formula	symmetry	case	theory	remark	result
gas-phase dissociation MoCl3(NMe2) → MoCl2(NMe2) + Cl	-	-	PBE0-D3(BJ)//ωB97X-D3(BJ)	not checked against measurements	energy required to break the bond at T = 0 K 3.43 eV
CNH2* → CNH* + H* on Ru(0001)	-	-	RPBE//rev-vdW-DF2	not checked against measurements	ΔE_rxn (species adsorbed separately) 0.20 eV
a-In–Ga–Zn–O with cation ratio In:Ga:Zn = 4:2:3	-	Ga atom (bonded to 4 O; 3.97 Å from the defect) at interstitial H (charge -1; as H on metal; nearest metals Zn at 1.8 Å, In at 1.9 Å, Zn at 3.0 Å, Zn at 3.1 Å and In at 3.2 Å)	HSE06 on r²SCAN geometries	such values missed their lab check; a learned potential made the glass; usually not the lowest form at this charge	nuclear quadrupole coupling constant C_Q of ⁷¹Ga 14.2 MHz
amorphous SiO2 surface at a coverage of 4.1 OH per nm²	-	C atom (in C4H8O; bonded to H, O and C, and to O of the surface) of reacted butanal (inserted into a surface Si-O bond), areal coverage of 0.69 per square nanometer	HSE06 ΔSCF on r²SCAN+rVV10 geometries	its lab check passed, but had no case like this; one small patch, and a learned potential made the glass; the surface is metastable, as it has a lower form; other products may be lower	C 1s XPS peak position on a binding-energy scale zeroed at the adsorbate-free surface's vacuum level and calibrated with one measured line 294.14 eV
amorphous Ga2O3	-	Ga atom (neighbours O at 1.81, 1.83, 1.84 and 2.02 Å; nearest metal Ga at 2.88 Å; 4.67 Å from the defect) at an O vacancy holding one H (charge 0; as H on metal; the missing O was bonded to 3 Ga; nearest metals Ga at 1.8 Å, Ga at 2.0 Å, Ga at 2.6 Å, Ga at 2.7 Å and Ga at 3.0 Å)	r2SCAN meta-GGA	not checked against measurements; a learned potential made the glass; it may ionize in a larger cell; this method's Ga and In couplings were 30 to 70% too small in two measured radicals; the isotropic part lacks core polarization; this form is never the stable one in HSE06	isotropic ⁶⁹Ga hyperfine interaction A_iso 185 MHz; ⁶⁹Ga principal HFCC (smallest in magnitude) 177 MHz; principal ⁶⁹Ga HFCC (middle in magnitude) 178 MHz; principal ⁶⁹Ga HFCC (largest in magnitude) 199 MHz
amorphous Si3N4 with 4.3 NH2 and 4.3 NH per nm², carrying the product of RuO4 → RuO4* (with new covalent bonds)	-	reaction RuO2(μ-O)2* + H2 → RuHO(OH)(μ-O)2*, cell footprint 1.16 nm², gas pressure set to 10 Pa	transition-state theory on r²SCAN+rVV10	not checked against measurements; a spin crossing wasn't calculated; its edge-sharing tetrahedra may be unusually reactive; one patch of a glass that a learned potential made; the precursor's own reaction is doubtful; the slab has a lower form; with estimated vibrations	log10 of the forward prefactor in s⁻¹ at 250 °C, with the adsorbed state as the initial state 10.8; base-10 logarithm of the unimolecular rate constant from the adsorbed state in s⁻¹ at 250 °C 3.4
orthorhombic In5Y3	No. 63	structure optimized with r2SCAN, axes chosen so that c > a > b	HSE06 hybrid DFT	-	a-axis ρ₀λ figure of merit in the constant-mean-free-path approximation 21.3 ×10⁻¹⁶ Ω m²; product of bulk resistivity and electron mean free path for current along b, with constant mean free path 31.1 ×10⁻¹⁶ Ω m²; (ρ₀λ)_c, constant mean free path 22.3 ×10⁻¹⁶ Ω m²; resistivity × mean free path (constant MFP, based on direction-averaged conductivity) 24.2 ×10⁻¹⁶ Ω m²
rhombohedral GaInO4Zn	No. 160	Sc(Zn) defect, ordered structure, charge state +1, phonon-carrier scattering neglected, directionally averaged	HSE06 (partly with r²SCAN force constants) + T-matrix and Boltzmann transport	the same calculation in r2SCAN missed its lab check on dopants that give free carriers; the defect's scattering is probably a little low; the real, disordered material conducts heat much less well	threshold defect concentration (10% decrease in lattice thermal conductivity κ_lat, 300 K) 2.7e+20 per cm³
wurtzite GaN with Be on 12.5% of the cation sites and Ti on 12.5% of the cation sites	-	stress-free, one quasi-random Ga36Be6Ti6N48 cell	r²SCAN+rVV10	-	mass density ρ 5.562 g/cm³; effective polar phonon frequency normal to the c axis 552 cm⁻¹; effective polar phonon frequency parallel to c 501 cm⁻¹
gas-phase reaction Mo(NEtMe)4 → MoH(NEtMe)3 + MeN=CHMe	-	-	transition-state theory on ωB97M(2)//PBE0-D3(BJ)	not checked against measurements; the saddle lies below the separated products; a ground state's spin is unsure; the products need a change of spin	base-10 logarithm of the high-pressure limiting rate constant (in s⁻¹) at 200 °C 1.8; base-10 logarithm of the high-pressure limiting rate constant (in s⁻¹) at 300 °C 3.9; base-10 logarithm of the high-pressure limiting rate constant (in s⁻¹) at 400 °C 5.3
gas-phase ion-pair formation e⁻ + InCpMe2 → InMe2⁺ + Cp⁻ + e⁻	-	-	ωB97M-V//ωB97X-D3(BJ)	not checked against measurements	reaction threshold energy from thermochemistry at 0 K 6.62 eV
a free-standing (-101) film of 8 cation layers cut from monoclinic (P21/c) ZrO2	-	with 1 × (3 O replaced by 2 N) on each face per 35 Å² cell	r²SCAN+rVV10	not checked against measurements	Δd_1,2/d_bulk (cation layers counted from the surface, average of both surfaces) -18.7 %; Δd_2,3/d_bulk (cation layers counted from the surface, average of both surfaces) -2.6 %; Δd_3,4/d_bulk (cation layers counted from the surface, average of both surfaces) 4.5 %; Δd_4,5/d_bulk (cation layers counted from the surface, average of both surfaces) -0.4 %
the gas-phase reaction Ta(NtBu)(NMe2)3 → Ta(NtBu)H(NMe2)2 + MeN=CH2	-	-	r²SCAN-D4//PBE0-D3(BJ)	not checked against measurements; the saddle lies below the separated products	single-step enthalpy barrier at 298 K 178.4 kJ/mol
gaseous GaF3(CO)	-	name: carbonyltrifluorogallium	B2GP-PLYP-D3(BJ)//ωB97X-D3(BJ)	not checked against measurements; DFT may falsely share the charge between the ion's pieces	adiabatic ionization energy (cation is a weakly bound complex of fragments) 12.43 eV
cubic AsGa	No. 216	under uniaxial compression along [100], all other stress components relaxed	r2SCAN meta-GGA	-	elastic modulus E in the small-strain limit 86 GPa
a 6-atom Ta cluster on a free monolayer of MoS2, with one top S in 16 missing	-	lowest form found, unreacted with the surface	DFT (PBEsol)	the same calculation in r2SCAN+rVV10 missed its lab check; rests on an intact structure that is metastable against reacting with the surface	energy per metal atom referenced to the bulk phase of the metal 2.05 eV; E_bind per atom, free-atom reference (positive = stable) 6.88 eV
monoclinic Al13Os4	No. 12	relaxed using the r2SCAN functional, b the shortest axis and a the longest	PBEsol + Boltzmann transport with a constant mean free path	the same calculation in r2SCAN missed its lab check; so anisotropic that a polycrystal's value can lie far from the mean	295 K ordinary Hall coeff. (low field, avg. over directions, − for electrons, + for holes) 8.28 ×10⁻¹⁰ m³/C
polar orthorhombic (Pca21) Hf0.5Zr0.5O2 with Ge on 6.25% of the cation sites	-	(111) film at +1% biaxial strain, one quasi-random Hf15Zr15Ge2O64 cell, uniform polarization reversal with the polar and spacer layers swapping roles	r2SCAN meta-GGA	the same calculation in r2SCAN+rVV10 missed its lab check; another path to the same state is lower; real films switch at far lower fields	ideal coercive field from the steepest point of the switching energy profile, forward 6.1 MV/cm; E_c (intrinsic, max. path slope, backward) 6.6 MV/cm
NH2 on the bare (001) surface of TiSi2 in the C54 structure	-	0.64 intact molecules per nm²	r²SCAN+rVV10	not checked against measurements; the thin slab distorts; the surface is metastable, as it has a lower form	E_ad (negative values indicate attraction to the surface) -3.66 eV
Si-N bond-breaking step in wet etching of hydrogen-rich nitride or polysilazane by water alone (cluster model SiH3-NHSiH3)	-	associative mechanism, in pure water, 3 extra water molecules treated explicitly	ωB97M-V/SMD//B3LYP-D4	this method missed its lab check; ωB97M-V's Si-N barriers are far below those from measured etch rates	ΔG‡(25 °C, largest rise from reactants or any earlier minimum) 99.1 kJ/mol; log10(k_Eyring/s⁻¹) per bond at 25 °C in pure water -4.6
monoclinic HfO2(100) surface	No. 14	baddeleyite structure, axes a < b < c, β = 100°, 20.2 Å slab, relaxed in the 1×1 cell, cut between atomic planes 0.72 Å apart, with O outermost on both sides, for the Hf atom 1.03 Å below the outermost atom	r2SCAN meta-GGA	-	z − z_bulk (z along the outward surface normal) -0.05 Å; in-plane displacement from the bulk position 0.15 Å; net Bader charge 2.57 e; shortest hafnium-oxygen distance 1.953 Å
(CH3)3CNH2* on Mo(321)	-	-	rev-vdW-DF2	-	ZPE change on adsorption 0.04 eV; q_Bader(ads) 0.00 e; ΔΦ upon adsorption (1 adsorbate per 1.11 nm²) -1.08 eV; highest harmonic wavenumber of the adsorbate 3334 cm⁻¹
the gas-phase dissociative electron attachment e⁻ + HfCl2(OMe) → HfCl(OMe) + Cl⁻	-	-	r²SCAN-D4//ωB97X-D3(BJ)	not checked against measurements; the spin-orbit correction may lower a closed shell slightly too much	reaction threshold energy from thermochemistry at 0 K 1.87 eV
zincblende BN	-	Al(i) defect, charge state +3, free-carrier scattering neglected, defect concentration 1 × 10²⁰ cm⁻³	r²SCAN + T-matrix and Boltzmann transport	this method missed its lab check on dopants that give free carriers; the defect's scattering is probably a little low	average phonon-defect relaxation rate 1/τ at 3 THz, force-constant change only 0.42 ns⁻¹; average phonon-defect relaxation rate 1/τ at 4 THz, force-constant change only 1.3 ns⁻¹; average phonon-defect relaxation rate 1/τ at 6 THz, force-constant change only 7.2 ns⁻¹; average phonon-defect relaxation rate 1/τ at 8 THz, force-constant change only 25 ns⁻¹; average phonon-defect relaxation rate 1/τ at 12 THz, force-constant change only 230 ns⁻¹; average phonon-defect relaxation rate 1/τ at 16 THz, force-constant change only 270 ns⁻¹
cubic Cu	No. 225	Mo-P pair (Mo on Cu's site and P on Cu's site), 3.58 Å pair in a 108-site cell, parent sites 3.57 Å apart, 4 host atoms common to both first shells	RPBE on rescaled r²SCAN geometries	the same calculation in r2SCAN missed its lab check on indium's pairs in Cu and Ag	binding energy (positive for attraction) -0.065 eV
the Σ51 (117)[1-10] symmetric tilt grain boundary in rock-salt HfN	-	-	r2SCAN meta-GGA	-	nearest-neighbor Hf-Hf distance (shortest) 3.04 Å; minimum Hf-N internuclear distance 2.05 Å; nearest-neighbor N-N distance (shortest) 2.98 Å
gas-phase release of a singly charged hydrogen cation from AlH2(OSiH3)⁺ to form AlH(OSiH3)	-	-	ωB97M-V//ωB97X-D3(BJ)	not checked against measurements	dissociation energy (T = 0 K) 6.77 eV
cubic NTa	No. 225	shear plane (111), shear direction [11-2], remaining stresses zero	r2SCAN meta-GGA	in r2SCAN the structure is unstable, or nearly so, even before it's strained	energy increase ΔE relative to the unsheared crystal at 1.4% shear strain 0.7 meV/atom; energy increase ΔE relative to the unsheared crystal at 3.5% shear strain 4.2 meV/atom; energy increase ΔE relative to the unsheared crystal at 7% shear strain 16.4 meV/atom; energy increase ΔE relative to the unsheared crystal at 8.8% shear strain 24.9 meV/atom; energy increase ΔE relative to the unsheared crystal at 9.6% shear strain 29.4 meV/atom; energy increase ΔE relative to the unsheared crystal at 10.5% shear strain 33.6 meV/atom
bare AlN(10-10) surface	-	C atom (bonded to H and 2 C, and to Al of the surface) of intact adsorbed MgCp2, areal coverage of 1.08 per square nanometer	PBEsol ΔSCF on r²SCAN+rVV10 geometries	not checked against measurements; partly dissociated, with a bond stretched by over 18%	ΔE_B(C 1s) relative to C bound to H, 2 C and Mg in the free Mg(C5H5)2 molecule -0.36 eV
a-InZnO (In:Zn = 1:5)	-	O atom (bonded to 4 Zn; 3.19 Å from the defect) at interstitial H (charge -1; as H on metal; nearest metals Zn at 1.7 Å, Zn at 1.9 Å, Zn at 2.3 Å, Zn at 2.6 Å and Zn at 3.1 Å)	r2SCAN meta-GGA	not checked against measurements; a learned potential made the glass; usually not the lowest form at this charge; without the cell's charged background, about 0.2 eV higher per unit of positive charge; with the core hole its sign may differ	initial-state ΔBE(O 1s) vs. the O mean in the defect-free film 0.18 eV; defect-induced initial-state shift in the O 1s binding energy of the same atom 0.09 eV
4H-CSi	-	W(i) defect, total magnetic moment 0 μB for q = +2 and 1 μB for q = +1	DD-r²SCAN	such values missed their lab check	reorganisation energy λ for q = +2, starting at the q = +1 equilibrium geometry 0.43 eV; mean number of phonons emitted (Huang–Rhys factor) on relaxing in charge state +2 from the charge +1 geometry 15; ħΩ (charge +2, +2/+1 configuration coordinate) 24 meV; reorganisation energy λ for q = +1, starting at the q = +2 equilibrium geometry 0.45 eV; mean number of phonons emitted (Huang–Rhys factor) on relaxing in charge state +1 from the charge +2 geometry 13; ħΩ (charge +1, +2/+1 configuration coordinate) 30 meV
bare CoSi2(111), ending in a Si-Co-Si trilayer	-	S atom (bonded to H and C, and to Co of the surface) of intact adsorbed EtSH, coverage 0.91 per nm²	RPBE ΔSCF on r²SCAN+rVV10 geometries	not checked against measurements	core-level S 2p3/2 binding-energy shift (relative to S bonded to H and C in gaseous EtSH, after adding the adsorbate-free surface's work function) -0.53 eV